Computed values

At the PBEsol level, the (010) surface of La3As2S in Immm (9.0 Å film) shows a work function of 3.1 eV. At the r2SCAN level, a (110)-cut slab of Ni2PtFe3 (approximately 7 Å thick, indexed in the unit cell of the ordered structure) shows a work function of 4.8 eV. According to WC, the cubic GaPtZrLi (110) surface in F-43m (d_slab = 4.4 Å) has a work function of 3.2 eV. According to HISS, the monoclinic Sc6PAs5 (010) surface in C2/m (d_slab = 17.1 Å) has a work function of 4.4 eV. According to r2SCAN+SOC, the trigonal VTi3C2Sb2 (11-20) surface in P3m1 (d_slab = 4.8 Å) has a work function of 4.1 eV. At the HSE06 level, the (11-20) surface of YPd2ZnGa2 in P-3m1 (8.5 Å film) shows a work function of 4.3 eV. According to HSE06, the tetragonal Pt3RhNb4 (110) surface in P4/mmm (d_slab = 7.9 Å) has a work function of 4.5 eV. According to r2SCAN, the orthorhombic CoMgAs (010) surface in Pnma (d_slab = 3.9 Å) has a work function of 3.9 eV. According to HSE06, the tetragonal SnNiRhLaAs (100) surface in P4/nmm (d_slab = 8.6 Å) has a work function of 4.1 eV. According to WC, the tetragonal AuMgBa (101) surface in P4/nmm (d_slab = 7.9 Å) has a work function of 3.3 eV. At the r2SCAN+D3(BJ) level, the (110) surface of TiV4Pt5 in P4/mmm (7.6 Å film) shows a work function of 4.7 eV. At the r2SCAN level, the orthorhombic Ni2Y3Si2 (100) surface in Immm (d_slab = 10.0 Å) shows a work function of 3.6 eV. At the r2SCAN+rVV10 level, the (111) surface of Pd2Ni6N in Fm-3m (16.9 Å film) shows a work function of 5.3 eV. At the r2SCAN level, the tetragonal Al2Ag2Ba (100) surface in P4/nmm (d_slab = 6.9 Å) shows a work function of 3.2 eV. At the PBEsol level, the tetragonal ordered Mg1.5Zn0.5Au (110) surface in P4/mmm (d_slab = 11.7 Å) shows a work function of 4.1 eV. At the optPBE-vdW level, a (010)-cut slab of NbW2TiO8 (approximately 10 Å thick, indexed in the ordered unit cell, with S on the outermost O sites) shows a work function of 5.0 eV.